1. rhombohedral Y2TeS [R3m, #160]: HSE03 (remark: without LO-TO splitting) maximum zone-center phonon frequency (no LO-TO splitting) 304 1/cm
2. monoclinic Cu2In3Au2 [C2/m, #12]: PET-MAD-S 1.6 (machine-learned potential) (remark: without LO-TO splitting) maximum zone-center phonon frequency (no LO-TO splitting) 206 1/cm
3. trigonal ScAl3S4F4 [P3m1, #156]: SevenNet-0+D3(BJ) (machine-learned potential) (remark: without LO-TO splitting) maximum zone-center phonon frequency (no LO-TO splitting) 790 1/cm
4. orthorhombic MgGeS3 [Pnma, #62]: MACE-MPA-0 (machine-learned potential) (remark: without LO-TO splitting) maximum zone-center phonon frequency (no LO-TO splitting) 296 1/cm
5. C15 CaIr2 [Fd-3m]: MACE-MPA-0 (machine-learned potential) (remark: without LO-TO splitting) maximum zone-center phonon frequency (no LO-TO splitting) 206 1/cm
6. cubic MoGa12 [Im-3, #204]: DFT (PBEsol) (remark: without LO-TO splitting) maximum zone-center phonon frequency (no LO-TO splitting) 216 1/cm
7. SrCu2Se2 [C2/c]: DFT (PBEsol) (remark: without LO-TO splitting) maximum zone-center phonon frequency (no LO-TO splitting) 264 1/cm
8. cubic Ti6PdPt [Pm-3, #200]: EAM (force field) (remark: without LO-TO splitting) maximum zone-center phonon frequency (no LO-TO splitting) 410 1/cm